Computed values

At the DFT (r2SCAN) level, dibismuth tetroxide (P4₂/mnm) shows a volume-normalized absorption cross section of a small nanosphere in water (400–700 nm) of 7.8 μm²/μm³ and a volume-normalized absorption cross section of a small nanosphere in water (700–1350 nm) of 27 μm²/μm³.

At the DFT (r2SCAN) level, BaMg₅Sn₂ (Immm) shows a volume-normalized absorption cross section of a small nanosphere in water (400–700 nm) of 11 μm²/μm³ and a volume-normalized absorption cross section of a small nanosphere in water (700–1350 nm) of 3.4 μm²/μm³.

At the DFT (r2SCAN) level, HoHg2 (P6/mmm) shows a volume-normalized absorption cross section of a small nanosphere in water (400–700 nm) of 19 μm²/μm³ and a volume-normalized absorption cross section of a small nanosphere in water (700–1350 nm) of 5.9 μm²/μm³.

According to DFT (r2SCAN), BaGa₄Sr₂ (Immm) has a volume-normalized absorption cross section of a small nanosphere in water (400–700 nm) of 18 μm²/μm³ and a volume-normalized absorption cross section of a small nanosphere in water (700–1350 nm) of 6.3 μm²/μm³.

According to DFT (r2SCAN), Co₄Ir₂NiRh (P4/mmm) has a volume-normalized absorption cross section of a small nanosphere in water (400–700 nm) of 11 μm²/μm³ and a volume-normalized absorption cross section of a small nanosphere in water (700–1350 nm) of 3.3 μm²/μm³.

At the DFT (r2SCAN) level, Ir₅Nb (Cmmm) shows a volume-normalized absorption cross section of a small nanosphere in water (400–700 nm) of 7.6 μm²/μm³ and a volume-normalized absorption cross section of a small nanosphere in water (700–1350 nm) of 2.9 μm²/μm³.

At the DFT (r2SCAN) level, Cu₄LaPd (P6̄m2) shows a volume-normalized absorption cross section of a small nanosphere in water (400–700 nm) of 21 μm²/μm³ and a volume-normalized absorption cross section of a small nanosphere in water (700–1350 nm) of 5.3 μm²/μm³.

According to DFT (r2SCAN), CuInSc (P6̄m2) has a volume-normalized absorption cross section of a small nanosphere in water (400–700 nm) of 21 μm²/μm³ and a volume-normalized absorption cross section of a small nanosphere in water (700–1350 nm) of 5.9 μm²/μm³.

At the DFT (r2SCAN) level, Ca2Ni3Ga4 (Fmmm) shows a volume-normalized absorption cross section of a small nanosphere in water (400–700 nm) of 19 μm²/μm³ and a volume-normalized absorption cross section of a small nanosphere in water (700–1350 nm) of 4.0 μm²/μm³.

According to r2SCAN+rVV10, CuPt-ordered GaInSb₂ (R3m) has a volume-normalized absorption cross section of a small nanosphere in water (400–700 nm) of 7.9 μm²/μm³ and a volume-normalized absorption cross section of a small nanosphere in water (700–1350 nm) of 1.4 μm²/μm³.

At the DFT (r2SCAN) level, Al₄Ba₂CuPd (Amm2) shows a volume-normalized absorption cross section of a small nanosphere in water (400–700 nm) of 21 μm²/μm³ and a volume-normalized absorption cross section of a small nanosphere in water (700–1350 nm) of 8.1 μm²/μm³.

According to DFT (r2SCAN), GaTiV₄ (Cmmm) has a volume-normalized absorption cross section of a small nanosphere in water (400–700 nm) of 9.8 μm²/μm³ and a volume-normalized absorption cross section of a small nanosphere in water (700–1350 nm) of 3.5 μm²/μm³.